Simulation summary

According to r2SCAN+rVV10, C10H4N2S2 (P21/c) (+3% biaxial strain in the (010) plane) (remark: doubtful) has a m_h* (harmonic average over directions) of 2.465 m_e.
According to PBEsol, Sc₂GaF₉ (P3̄m1) (uniaxial strain ε = -3.6% along [0001]) (remark: doubtful) has a m_h* (harmonic average over directions) of 3.092 m_e.
At the r2SCAN level, SnSi₃O₈ (C2) (remark: doubtful) shows a m_h* (harmonic average over directions) of 3.601 m_e.
According to r2SCAN, Al₄B₃P₃As₄ (R3m) (uniaxial strain ε = +1.5% along [0001]) has a m_h* (harmonic average over directions) of 0.297 m_e, a strain energy E_s of 2.786 meV atom⁻¹ and a uniaxial tensile stress (negative in compression) of 3.314 GPa.
According to r2SCAN, Al2B4N3As3 (Amm2) has a m_h* (harmonic average over directions) of 0.417 m_e.
According to r2SCAN, V₂MoO₈ (Cmm2) (+1% equibiaxial strain in (010)) has a m_h* (harmonic average over directions) of 2.002 m_e, a strain energy E_s of 1.267 meV atom⁻¹ and an average in-plane stress (σ_xx + σ_yy)/2 (tensile > 0) of 1.768 GPa.
According to PBEsol, SrCaSn₂O₆ (Pmn2₁) has a m_h* (harmonic average over directions) of 2.593 m_e.
At the PBEsol level, GeSe₂ (Fdd2) shows a m_h* (harmonic average over directions) of 3.236 m_e.
At the r2SCAN level, GaAlO₃ (P2/m) (remark: doubtful) shows a m_h* (harmonic average over directions) of 2.281 m_e.
At the r2SCAN+D3(BJ) level, C7H4Cl2O (P21) (-1.5% biaxial strain in the (001) plane) (remark: doubtful) shows a m_h* (harmonic average over directions) of 2.415 m_e.
According to LDA (VWN), Sc₃In₂N₅ (Immm) has a m_h* (harmonic average over directions) of 0.543 m_e.
According to HSE06+D3, C22H24S2 (P-1) (remark: doubtful) has a m_h* (harmonic average over directions) of 3.932 m_e.
At the r2SCAN+D3(BJ) level, C6H8Br4Hg2N2 (P-1) (on the lattice of C6H8Cl4Hg2N2) shows a m_h* (harmonic average over directions) of 1.233 m_e, a G_VRH of 6.83 GPa, a Young's modulus (Voigt–Reuss–Hill average) of 18.64 GPa and a Hill-averaged Poisson ratio of 0.364.
At the PBEsol level, Al₄CO₄ (Cmc2₁) (shear strain of +6.75% between the [010] and [100] directions) (remark: doubtful) shows a m_h* (harmonic average over directions) of 4.457 m_e.
According to r2SCAN, CsGaSe₃ (Cc) (shear strain of +4.5% between the [100] and [010] directions) has a m_h* (harmonic average over directions) of 1.530 m_e, a strain energy E_s of 1.794 meV atom⁻¹ and a shearing stress of 0.372 GPa.
At the r2SCAN+rVV10 level, Ni₂VTaO₆ (R3) shows a m_h* (harmonic average over directions) of 2.890 m_e and a largest single-site spin moment (m_max) of 1.636 Bohr magnetons.